First-principles data

We ran DFT (r2SCAN) on an O atom (bonded to 1 In and 2 Zn; 3.55 Å from the defect) at interstitial H (charge -1; as H on metal; nearest metals Ga at 1.6 Å, In at 2.1 Å, In at 2.9 Å, Zn at 3.4 Å and Ga at 3.7 Å) in a-In–Ga–Zn–O with cation ratio In:Ga:Zn = 2:1:3 (remark: not checked against measurements; a learned potential made the glass; usually not the lowest form at this charge; includes a lasting rearrangement of the glass; without the cell's charged background, about 0.2 eV higher per unit of positive charge; with the core hole its sign may differ) and found that its initial-state chemical shift of the O 1s binding energy from its mean in the defect-free film is -0.36 eV and its initial-state oxygen 1s core-electron binding energy minus that of the same atom without the defect is -0.03 eV.

We ran DFT (r2SCAN) on an O atom (bonded to 3 In and 1 Zn; 3.62 Å from the defect) at an O vacancy holding two H (charge 0; as two H on metals; the missing O was bonded to 4 In; nearest metals In at 1.7 Å, In at 2.4 Å, In at 2.4 Å, In at 2.8 Å and Zn at 3.7 Å) in amorphous In-Zn oxide (In:Zn = 2:1) (remark: not checked against measurements; a learned potential made the glass; includes a lasting rearrangement of the glass; with the core hole its sign may differ) and found that its initial-state chemical shift of the O 1s binding energy from its mean in the defect-free film is 0.26 eV and its initial-state oxygen 1s core-electron binding energy minus that of the same atom without the defect is 0.13 eV.

We ran DFT (r2SCAN) on an O atom (bonded to 1 In and 2 Ga; 2.42 Å from the defect) at interstitial H (charge -1; as H on metal; nearest metals Ga at 1.6 Å, In at 2.5 Å, Ga at 2.7 Å, Ga at 2.8 Å and In at 3.5 Å) in amorphous oxide of In and Ga in the atomic ratio 1:2 (remark: not checked against measurements; a learned potential made the glass; usually not the lowest form at this charge; includes a lasting rearrangement of the glass; without the cell's charged background, about 0.2 eV higher per unit of positive charge; with the core hole its sign may differ) and found that its initial-state chemical shift of the O 1s binding energy from its mean in the defect-free film is -0.08 eV and its initial-state oxygen 1s core-electron binding energy minus that of the same atom without the defect is -0.24 eV.

We ran DFT (r2SCAN) on an O atom (bonded to 1 Ga and 3 Zn; 3.30 Å from the defect) at an O vacancy (charge 0; the missing O was bonded to 1 Ga and 2 Zn; nearest metals Ga at 1.5 Å, Zn at 1.8 Å, Zn at 2.1 Å, Ga at 2.8 Å and Ga at 3.3 Å) in amorphous oxide of Ga and Zn in the atomic ratio 1:1 (remark: not checked against measurements; a learned potential made the glass; with the core hole its sign may differ) and found that its initial-state chemical shift of the O 1s binding energy from its mean in the defect-free film is -0.33 eV and its initial-state oxygen 1s core-electron binding energy minus that of the same atom without the defect is 0.00 eV.

When an O atom (bonded to 3 Ga; 2.36 Å from the defect) at an O vacancy (charge 0; the missing O was bonded to 4 Ga; nearest metals Ga at 1.5 Å, Ga at 2.0 Å, Ga at 2.3 Å, Ga at 2.4 Å and Ga at 3.3 Å) in amorphous oxide of In and Ga in the atomic ratio 1:5 is calculated with DFT (r2SCAN) (remark: not checked against measurements; a learned potential made the glass; with the core hole its sign may differ), the initial-state chemical shift of the O 1s binding energy from its mean in the defect-free film is 0.30 eV and the initial-state oxygen 1s core-electron binding energy minus that of the same atom without the defect is 0.44 eV.

We ran DFT (r2SCAN) on an O atom (bonded to 2 In and 1 Ga; 3.39 Å from the defect) at interstitial H (charge -1; as a hydroxyl; nearest metals In at 2.6 Å, In at 2.6 Å, In at 3.0 Å, In at 3.0 Å and Ga at 3.2 Å) in amorphous In-Ga oxide (In:Ga = 3:1) (remark: not checked against measurements; a learned potential made the glass; it may ionize in a larger cell; metals trap two of the electrons, and in HSE06 such forms are almost never as stable as charge +1; includes a lasting rearrangement of the glass; without the cell's charged background, about 0.2 eV higher per unit of positive charge; with the core hole its sign may differ) and found that its initial-state chemical shift of the O 1s binding energy from its mean in the defect-free film is 0.20 eV and its initial-state oxygen 1s core-electron binding energy minus that of the same atom without the defect is -0.20 eV.

We ran DFT (r2SCAN) on an O atom (bonded to 3 Ga; 3.19 Å from the defect) at an O vacancy holding one H (charge +1; as H on metal; the missing O was bonded to 3 Ga; nearest metals Ga at 1.7 Å, Ga at 1.9 Å, Ga at 2.3 Å, Ga at 3.0 Å and Ga at 3.7 Å) in amorphous Ga2O3 (remark: not checked against measurements; a learned potential made the glass; without the cell's charged background, about 0.2 eV higher per unit of positive charge; with the core hole its sign may differ) and found that its initial-state chemical shift of the O 1s binding energy from its mean in the defect-free film is 0.30 eV and its initial-state oxygen 1s core-electron binding energy minus that of the same atom without the defect is 0.11 eV.

When an O atom (bonded to 2 In and 2 Zn; 3.57 Å from the defect) at an O vacancy (charge +2; the missing O was bonded to 3 In and 1 Ga; nearest metals In at 2.2 Å, In at 2.3 Å, Ga at 2.4 Å, In at 2.5 Å and In at 3.3 Å) in a-In–Ga–Zn–O with cation ratio In:Ga:Zn = 2:1:1 is calculated with DFT (r2SCAN) (remark: not checked against measurements; a learned potential made the glass; without the cell's charged background, about 0.2 eV higher per unit of positive charge; with the core hole its sign may differ), the initial-state chemical shift of the O 1s binding energy from its mean in the defect-free film is 0.34 eV and the initial-state oxygen 1s core-electron binding energy minus that of the same atom without the defect is 0.17 eV.

We ran DFT (r2SCAN) on an O atom (bonded to 2 Ga and 1 Zn; 2.84 Å from the defect) at an O vacancy holding two H (charge 0; as two H on metals; the missing O was bonded to 1 Ga and 3 Zn; nearest metals Ga at 1.8 Å, Zn at 2.1 Å, Zn at 2.2 Å, Zn at 3.1 Å and Zn at 3.2 Å) in amorphous oxide of Ga and Zn in the atomic ratio 1:2 (remark: not checked against measurements; a learned potential made the glass; includes a lasting rearrangement of the glass; with the core hole its sign may differ) and found that its initial-state chemical shift of the O 1s binding energy from its mean in the defect-free film is 0.64 eV and its initial-state oxygen 1s core-electron binding energy minus that of the same atom without the defect is 0.38 eV.

We ran DFT (r2SCAN) on an O atom (bonded to 1 In, 1 Ga and 2 Zn; 3.34 Å from the defect) at an O vacancy (charge +2; the missing O was bonded to 2 In and 1 Ga; nearest metals Ga at 2.0 Å, In at 2.2 Å, In at 2.5 Å, Ga at 3.3 Å and Zn at 3.6 Å) in a-In–Ga–Zn–O with cation ratio In:Ga:Zn = 2:1:2 (remark: not checked against measurements; a learned potential made the glass; includes a lasting rearrangement of the glass; without the cell's charged background, about 0.2 eV higher per unit of positive charge; with the core hole its sign may differ) and found that its initial-state chemical shift of the O 1s binding energy from its mean in the defect-free film is 0.30 eV and its initial-state oxygen 1s core-electron binding energy minus that of the same atom without the defect is -0.19 eV.

We ran DFT (r2SCAN) on an O atom (bonded to 4 In; to 4 In and 1 Ga without the defect; 3.95 Å from the defect) at interstitial H (charge -1; as a hydroxyl; nearest metals In at 2.4 Å, In at 2.5 Å, In at 2.5 Å, In at 2.6 Å and Ga at 3.0 Å) in amorphous oxide of In and Ga in the atomic ratio 2:1 (remark: not checked against measurements; a learned potential made the glass; metals trap two of the electrons, and in HSE06 such forms are almost never as stable as charge +1; includes a lasting rearrangement of the glass; without the cell's charged background, about 0.2 eV higher per unit of positive charge; with the core hole its sign may differ) and found that its initial-state chemical shift of the O 1s binding energy from its mean in the defect-free film is -0.37 eV and its initial-state oxygen 1s core-electron binding energy minus that of the same atom without the defect is 0.06 eV.

When an O atom (bonded to 1 In and 2 Ga; 3.39 Å from the defect) at an O vacancy with one H 2.9 Å away (charge -1; as H on metal; the missing O was bonded to 1 In and 2 Ga; the metals nearest to the vacant site are Ga at 1.4 Å, Ga at 1.6 Å, In at 2.2 Å, Ga at 2.8 Å and Ga at 3.5 Å) in a-In–Ga–Zn–O with cation ratio In:Ga:Zn = 2:3:1 is calculated with DFT (r2SCAN) (remark: not checked against measurements; a learned potential made the glass; metals trap two of the electrons, and in HSE06 such forms are almost never as stable as charge +1; without the cell's charged background, about 0.2 eV higher per unit of positive charge; with the core hole its sign may differ), the initial-state chemical shift of the O 1s binding energy from its mean in the defect-free film is 0.17 eV and the initial-state oxygen 1s core-electron binding energy minus that of the same atom without the defect is 0.00 eV.

We ran DFT (r2SCAN) on an O atom (bonded to 1 Ga and 2 Zn; to 1 Ga and 3 Zn without the defect; 3.77 Å from the defect) at interstitial H (charge -1; as a hydroxyl; nearest metals Ga at 2.5 Å, Ga at 2.7 Å, Ga at 3.1 Å, Ga at 3.3 Å and Ga at 3.3 Å) in amorphous oxide of Ga and Zn in the atomic ratio 2:1 (remark: not checked against measurements; a learned potential made the glass; metals trap two of the electrons; includes a lasting rearrangement of the glass; without the cell's charged background, about 0.2 eV higher per unit of positive charge; with the core hole its sign may differ) and found that its initial-state chemical shift of the O 1s binding energy from its mean in the defect-free film is -0.53 eV and its initial-state oxygen 1s core-electron binding energy minus that of the same atom without the defect is -0.38 eV.

We ran DFT (r2SCAN) on an O atom (bonded to 1 Ga and 2 Zn; 2.86 Å from the defect) at an O vacancy holding one H (charge +1; as H on metal; the missing O was bonded to 1 Ga and 3 Zn; nearest metals Zn at 1.7 Å, Zn at 2.1 Å, Zn at 2.2 Å, Ga at 3.0 Å and Zn at 3.4 Å) in amorphous oxide of Ga and Zn in the atomic ratio 1:5 (remark: not checked against measurements; a learned potential made the glass; without the cell's charged background, about 0.2 eV higher per unit of positive charge; with the core hole its sign may differ) and found that its initial-state chemical shift of the O 1s binding energy from its mean in the defect-free film is 0.16 eV and its initial-state oxygen 1s core-electron binding energy minus that of the same atom without the defect is 0.48 eV.

We ran DFT (r2SCAN) on an O atom (bonded to 1 In, 1 Ga and 1 Zn; 2.81 Å from the defect) at an O vacancy (charge 0; the missing O was bonded to 2 In and 2 Zn; nearest metals Zn at 1.5 Å, In at 1.9 Å, In at 2.3 Å, Zn at 2.3 Å and Zn at 3.5 Å) in a-In–Ga–Zn–O with cation ratio In:Ga:Zn = 3:1:1 (remark: not checked against measurements; a learned potential made the glass; it may ionize in a larger cell; with the core hole its sign may differ) and found that its initial-state chemical shift of the O 1s binding energy from its mean in the defect-free film is -0.01 eV and its initial-state oxygen 1s core-electron binding energy minus that of the same atom without the defect is -0.01 eV.

When an O atom (bonded to 4 In; to 3 In without the defect; 2.44 Å from the defect) at an O vacancy with one H 2.5 Å away (charge -1; as H on metal; the missing O was bonded to 4 In; the metals nearest to the vacant site are In at 1.9 Å, In at 2.0 Å, In at 2.0 Å, In at 2.4 Å and In at 3.7 Å) in amorphous In-Ga-Zn oxide (In:Ga:Zn = 4:1:1) is calculated with DFT (r2SCAN) (remark: not checked against measurements; a learned potential made the glass; the structure isn't a minimum in HSE06; it may ionize in a larger cell; metals trap two of the electrons, and in HSE06 such forms are almost never as stable as charge +1; includes a lasting rearrangement of the glass; without the cell's charged background, about 0.2 eV higher per unit of positive charge; with the core hole its sign may differ), the initial-state chemical shift of the O 1s binding energy from its mean in the defect-free film is 0.00 eV and the initial-state oxygen 1s core-electron binding energy minus that of the same atom without the defect is -0.08 eV.

We ran DFT (r2SCAN) on an O atom (bonded to 4 In; 3.58 Å from the defect) at interstitial H (charge -1; as a hydroxyl; nearest metals Zn at 2.4 Å, Zn at 2.4 Å, Zn at 2.5 Å, In at 2.5 Å and In at 3.1 Å) in amorphous oxide of In and Zn in the atomic ratio 5:1 (remark: not checked against measurements; a learned potential made the glass; metals trap two of the electrons, and in HSE06 such forms are almost never as stable as charge +1; includes a lasting rearrangement of the glass; without the cell's charged background, about 0.2 eV higher per unit of positive charge; with the core hole its sign may differ) and found that its initial-state chemical shift of the O 1s binding energy from its mean in the defect-free film is -0.28 eV and its initial-state oxygen 1s core-electron binding energy minus that of the same atom without the defect is 0.03 eV.

We ran DFT (r2SCAN) on an O atom (bonded to 1 In and 3 Zn; 3.72 Å from the defect) at interstitial H (charge +1; as a hydroxyl; nearest metals Zn at 2.4 Å, Ga at 2.7 Å, Zn at 2.8 Å, Ga at 2.8 Å and Zn at 2.9 Å) in a-InGaZnO$_4$ at a low density of 5.53 g/cm³ (remark: not checked against measurements; a learned potential made the glass; without the cell's charged background, about 0.2 eV higher per unit of positive charge; with the core hole its sign may differ) and found that its initial-state chemical shift of the O 1s binding energy from its mean in the defect-free film is 0.69 eV and its initial-state oxygen 1s core-electron binding energy minus that of the same atom without the defect is 0.27 eV.

When an O atom (of a hydroxyl; neighbours Zn at 2.09 Å (which has 5 O), In at 2.20 Å (6 O), In at 2.29 Å (5 O); H at 0.969 Å; 0.97 Å from the defect) at interstitial H (charge -1; as a hydroxyl; nearest metals Zn at 2.5 Å, In at 2.6 Å, In at 2.8 Å, In at 2.9 Å and In at 3.3 Å) in amorphous In-Ga-Zn oxide (In:Ga:Zn = 10:1:1) is calculated with DFT (r2SCAN) (remark: not checked against measurements; a learned potential made the glass; it may ionize in a larger cell; metals trap two of the electrons, and in HSE06 such forms are almost never as stable as charge +1; without the cell's charged background, about 0.2 eV higher per unit of positive charge; with the core hole its sign may differ), the initial-state chemical shift of the O 1s binding energy from its mean in the defect-free film is 0.72 eV and the initial-state oxygen 1s core-electron binding energy minus that of the same atom without the defect is 1.49 eV.

When an O atom (bonded to 1 Ga and 2 Zn; to 1 Ga and 3 Zn without the defect; 3.26 Å from the defect) at interstitial H (charge -1; as H on metal; nearest metals Zn at 1.7 Å, Zn at 1.7 Å, Ga at 2.9 Å, Zn at 3.1 Å and Ga at 3.4 Å) in a-In–Ga–Zn–O with cation ratio In:Ga:Zn = 1:3:6 is calculated with DFT (r2SCAN) (remark: not checked against measurements; a learned potential made the glass; usually not the lowest form at this charge; without the cell's charged background, about 0.2 eV higher per unit of positive charge; with the core hole its sign may differ), the initial-state chemical shift of the O 1s binding energy from its mean in the defect-free film is 0.06 eV and the initial-state oxygen 1s core-electron binding energy minus that of the same atom without the defect is -0.40 eV.

When an O atom (bonded to 3 In and 1 Zn; 3.03 Å from the defect) at an O vacancy (charge +2; the missing O was bonded to 2 In and 2 Zn; nearest metals Zn at 2.1 Å, In at 2.3 Å, Zn at 2.5 Å, In at 3.0 Å and In at 3.6 Å) in amorphous oxide of In and Zn in the atomic ratio 1:1 is calculated with DFT (r2SCAN) (remark: not checked against measurements; a learned potential made the glass; includes a lasting rearrangement of the glass; without the cell's charged background, about 0.2 eV higher per unit of positive charge; with the core hole its sign may differ), the initial-state chemical shift of the O 1s binding energy from its mean in the defect-free film is 0.29 eV and the initial-state oxygen 1s core-electron binding energy minus that of the same atom without the defect is 0.21 eV.

We ran DFT (r2SCAN) on an O atom (bonded to 1 In and 3 Zn; to 1 In and 2 Zn without the defect; 2.89 Å from the defect) at an O vacancy (charge +2; the missing O was bonded to 2 In and 2 Zn; nearest metals Zn at 2.1 Å, In at 2.2 Å, In at 2.3 Å, Zn at 2.4 Å and Zn at 3.2 Å) in a-In–Ga–Zn–O with cation ratio In:Ga:Zn = 5:1:6 (remark: not checked against measurements; a learned potential made the glass; without the cell's charged background, about 0.2 eV higher per unit of positive charge; with the core hole its sign may differ) and found that its initial-state chemical shift of the O 1s binding energy from its mean in the defect-free film is 0.07 eV and its initial-state oxygen 1s core-electron binding energy minus that of the same atom without the defect is 0.48 eV.

We ran DFT (r2SCAN) on an O atom (bonded to 3 Ga; 3.26 Å from the defect) at an O vacancy (charge 0; the missing O was bonded to 2 Ga and 1 Zn; nearest metals Ga at 1.2 Å, Ga at 1.6 Å, Zn at 2.5 Å, Ga at 3.1 Å and Ga at 3.3 Å) in amorphous Ga-Zn oxide (Ga:Zn = 5:1) (remark: not checked against measurements; a learned potential made the glass; with the core hole its sign may differ) and found that its initial-state chemical shift of the O 1s binding energy from its mean in the defect-free film is 0.38 eV and its initial-state oxygen 1s core-electron binding energy minus that of the same atom without the defect is -0.23 eV.

We ran DFT (r2SCAN) on an O atom (bonded to 2 Ga and 1 Zn; to 3 Ga without the defect; 2.88 Å from the defect) at an O vacancy holding one H (charge -1; as H on metal; the missing O was bonded to 3 Ga; nearest metals Ga at 1.5 Å, Ga at 2.1 Å, Ga at 2.4 Å, Ga at 3.7 Å and Ga at 3.8 Å) in a-In–Ga–Zn–O with cation ratio In:Ga:Zn = 1:4:1 (remark: not checked against measurements; a learned potential made the glass; metals trap two of the electrons, and in HSE06 such forms are almost never as stable as charge +1; without the cell's charged background, about 0.2 eV higher per unit of positive charge; with the core hole its sign may differ) and found that its initial-state chemical shift of the O 1s binding energy from its mean in the defect-free film is -0.39 eV and its initial-state oxygen 1s core-electron binding energy minus that of the same atom without the defect is 0.11 eV.

When an O atom (bonded to 4 In; 3.13 Å from the defect) at interstitial H (charge -1; as a hydroxyl; nearest metals In at 2.3 Å, In at 2.6 Å, In at 2.7 Å, In at 2.9 Å and In at 3.0 Å) in glassy In$_2$O$_3$ is calculated with DFT (r2SCAN) (remark: not checked against measurements; a learned potential made the glass; metals trap two of the electrons, and in HSE06 such forms are almost never as stable as charge +1; includes a lasting rearrangement of the glass; without the cell's charged background, about 0.2 eV higher per unit of positive charge; with the core hole its sign may differ), the initial-state chemical shift of the O 1s binding energy from its mean in the defect-free film is 0.09 eV and the initial-state oxygen 1s core-electron binding energy minus that of the same atom without the defect is 0.25 eV.

We ran DFT (r2SCAN) on an O atom (bonded to 1 In and 2 Ga; 3.25 Å from the defect) at an O vacancy (charge 0; the missing O was bonded to 1 In, 1 Ga and 1 Zn; nearest metals Ga at 1.6 Å, Zn at 1.8 Å, In at 2.5 Å, Zn at 3.2 Å and Ga at 3.3 Å) in amorphous In-Ga-Zn oxide (In:Ga:Zn = 1:2:1) (remark: not checked against measurements; a learned potential made the glass; with the core hole its sign may differ) and found that its initial-state chemical shift of the O 1s binding energy from its mean in the defect-free film is -0.08 eV and its initial-state oxygen 1s core-electron binding energy minus that of the same atom without the defect is -0.29 eV.

We ran DFT (r2SCAN) on an O atom (bonded to 4 Zn; 3.55 Å from the defect) at interstitial H (charge +1; as a hydroxyl; nearest metals Zn at 2.2 Å, Zn at 2.4 Å, Zn at 2.5 Å, Zn at 2.6 Å and Zn at 3.0 Å) in amorphous oxide of In and Zn in the atomic ratio 1:5 (remark: not checked against measurements; a learned potential made the glass; includes a lasting rearrangement of the glass; without the cell's charged background, about 0.2 eV higher per unit of positive charge; with the core hole its sign may differ) and found that its initial-state chemical shift of the O 1s binding energy from its mean in the defect-free film is 0.62 eV and its initial-state oxygen 1s core-electron binding energy minus that of the same atom without the defect is 0.53 eV.

We ran DFT (r2SCAN) on an O atom (bonded to 2 In and 2 Zn; to 2 In and 3 Zn without the defect; 2.59 Å from the defect) at an O vacancy (charge +2; the missing O was bonded to 1 In and 3 Zn; nearest metals Zn at 2.1 Å, Zn at 2.3 Å, In at 2.6 Å, Zn at 2.9 Å and Zn at 2.9 Å) in amorphous In-Zn oxide (In:Zn = 1:2) (remark: not checked against measurements; a learned potential made the glass; without the cell's charged background, about 0.2 eV higher per unit of positive charge; with the core hole its sign may differ) and found that its initial-state chemical shift of the O 1s binding energy from its mean in the defect-free film is 0.58 eV and its initial-state oxygen 1s core-electron binding energy minus that of the same atom without the defect is 0.34 eV.